Calculated properties

trigonal ordered Cd0.5Hg0.5S (space group #156), As incorporated on the S sublattice (As_S) (next to 1 Cd and 3 Hg), 1 in 18 | DFT-PBEsol | substitutional energy: 1.59 eV
RuCuAl4 (space group R-3m) | DFT-PBEsol | a-axis lattice constant: 4.084 Å | c-axis length: 20.29 Å | D_calc: 4.633 g/cm3 | nearest-neighbor distance averaged over all atoms: 2.502 Å | closest atom–atom distance: 2.498 Å
tetragonal ordered Hf0.5Zr0.5O2 (space group #88) | HSE06@PBE | calculated band gap E_g: 6.28 eV
IrNiSi2 (space group Pmc21), (010) surface, 11.9 Å film | DFT-r2SCAN | vacuum work function: 4.69 eV
rhombohedral ordered Cd0.5Hg0.5Se0.25Te0.75 (space group #160) | PET-OMAD-S (machine-learned potential) | volume: 33.0 Å³/atom
rhombohedral AsBeGeP (space group #160) | PET-OMat-S (machine-learned potential) | single-crystal elastic constant C44: 47.68 GPa
tetragonal HfN3NbZr (space group #107), neutral Nb-on-Hf antisite defect (Nb_Hf), 30-atom cell | DFT-PBE | DOS near E_F (about ±0.4 eV): 0.326 states/eV per atom
rhombohedral AuCu3O2 (space group #166), (0001) surface, 5.8 Å film | DFT-PBEsol | calculated band gap E_g: 0.45 eV
cubic ReW3 (space group #223) | DFT-PBEsol | a-axis lattice constant: 4.997 Å | D_calc: 19.64 g/cm3 | nearest-neighbor distance averaged over all atoms: 2.572 Å | W–neighbour distance averaged over the 14 closest atoms: 2.904 Å; vs observed: ReW3 (A15, Pm-3n): a = 5.018 Å (film)
rhombohedral CCdSiTe (space group #160), (11-20) surface, 7.8 Å film | DFT-r2SCAN | ionisation energy: 5.22 eV
LiSiNO (space group Pca21), neutral Li-on-Si antisite, 32-atom cell, from the pure elements | SevenNet-0 (machine-learned potential) | E_f: 7.88 eV
ZnCoBr4, sheet | DFT-PBEsol | magnetization M: 0.50 μB per atom